Simulation summary

With B2GP-PLYP-D3(BJ)//ωB97X-D3(BJ), we obtain for the gas-phase dissociative ionization e⁻ + BH3(OH2) → BH3 + H2O⁺ + 2 e⁻ (remark: not checked against measurements) a thermodynamic threshold (T = 0 K) of 12.88 eV.
With B2GP-PLYP-D3(BJ)//ωB97X-D3(BJ), we obtain for the RuCl(CO)⁻ + Cl dissociation channel of electron attachment to an isolated RuCl₂(CO) molecule (remark: not checked against measurements) a thermodynamic threshold (T = 0 K) of 0.64 eV.
With PBE0-D3(BJ)//ωB97X-D3(BJ), we obtain for the TaCl + O⁺ + 2e⁻ channel in the electron ionization of gas-phase TaOCl (remark: not checked against measurements; a ground state's spin is unsure; lacks the spin-orbit correction) a thermodynamic threshold (T = 0 K) of 22.05 eV.
Calculations on the gas-phase ion-pair formation e⁻ + Ti(NHMe)(OMe)3 → Ti(OMe)3⁻ + NHMe⁺ (rearranged) + e⁻ with B2GP-PLYP-D3(BJ)//ωB97X-D3(BJ) (remark: not checked against measurements) yield a thermodynamic threshold (T = 0 K) of 9.28 eV.
With CCSD(T)//ωB97X-D3(BJ), we obtain for the gas-phase dissociative electron attachment e⁻ + LaMe2(OH) → LaMe(OH)⁻ + CH3 (remark: not checked against measurements) a thermodynamic threshold (T = 0 K) of 1.70 eV.
Calculations on ion-pair production in the gas phase (e + VO(OH) → V(OH)⁺ + O⁻ + e) with B2GP-PLYP-D3(BJ)//ωB97X-D3(BJ) (remark: not checked against measurements) yield a thermodynamic threshold (T = 0 K) of 12.00 eV.
With r2SCAN-D4//ωB97X-D3(BJ), we obtain for the gas-phase dissociative electron attachment e⁻ + AlH2(AsH3) → AlH2⁻ + AsH3 (remark: not checked against measurements) a thermodynamic threshold (T = 0 K) of -0.41 eV.
Calculations on the AsBr₂⁻ + Br dissociation channel of electron attachment to an isolated AsBr₃ molecule with r2SCAN-D4//ωB97X-D3(BJ) (remark: not checked against measurements; a ground state's spin is unsure) yield a thermodynamic threshold (T = 0 K) of 0.85 eV.
Calculations on the dipolar dissociation (DD) channel e + WH₃ → H⁻ + [WH₂]⁺ + e (gas phase, rearranged cation) with PBE0-D3(BJ)//ωB97X-D3(BJ) (remark: not checked against measurements) yield a thermodynamic threshold (T = 0 K) of 10.54 eV.
Calculations on the gas-phase dissociative ionization e⁻ + SiMe(OMe)2 → Si(OMe)2 + CH3⁺ + 2 e⁻ with B2GP-PLYP-D3(BJ)//ωB97X-D3(BJ) (remark: not checked against measurements) yield a thermodynamic threshold (T = 0 K) of 11.43 eV.
Calculations on the NiCl + Cl⁺ + 2e⁻ channel in the electron ionization of gas-phase NiCl₂ with r2SCAN-D4//ωB97X-D3(BJ) (remark: not checked against measurements) yield a thermodynamic threshold (T = 0 K) of 17.31 eV.
Calculations on the reaction MnCl(CO)₅(g) + e⁻ → Mn(CO)₅⁺(g) + Cl(g) + 2e⁻ with B2GP-PLYP-D3(BJ)//ωB97X-D3(BJ) (remark: not checked against measurements) yield a thermodynamic threshold (T = 0 K) of 10.97 eV.